a single Co adatom on bare TiN(111), ending in Ti | r²SCAN+rVV10 (remark: this method missed its lab check on metal adatoms; functionals disagree on its spin; the slab's magnetism may be an artefact) | energy change on adsorbing an isolated atom on the surface (negative if bound): -4.174 eV
amorphous indium gallium oxide (1:5 In:Ga) with one O replaced by F, at an O site originally bonded to Ga at 1.85 Å, Ga at 1.86 Å, In at 2.18 Å | HISS (remark: a learned potential made the glass; not checked against measurements; one site in one model) | transition level ε(+1/-1) measured down from the CBM: -0.10 eV